Computed values

compound & case & method & remark & Ge-O distance at the transition state (a bond that the reaction forms) [Å] & O-H distance at the transition state (a bond that the reaction forms) [Å] & Ge-H distance at the transition state (a bond that the reaction forms) [Å] & O-H distance at the TS (shorter of the two bonds cleaved) [angstrom] & O···H distance in the TS, longer of the two bonds that break [angstrom] & TS bond distance of the Ge–Ge bond cleaved in the reaction [angstrom] \\
\hline
(100) surface of Si$_{0.5}$Ge$_{0.5}$ in the 2×1 reconstruction with one H at each end of every dimer & etch step (*Ge)(*Si)(*SiH)Ge(OH) + H2O(g) + H2O(g) → (*Si)(*SiH)Ge(OH)2 + *GeH + H2O(g) (H2O breaking the Ge-Ge back bond, with a second H2O as the proton's relay), initial Ge coordination: O 1.81, Si 2.40, Si 2.47, Ge 2.45 Å, 2.45 Å bond broken, cell area 1.22 nm² & r2SCAN+rVV10 & one random arrangement of the alloy & 1.85 & 1.03 & 1.77 & 1.28 & 1.46 & 3.33 \\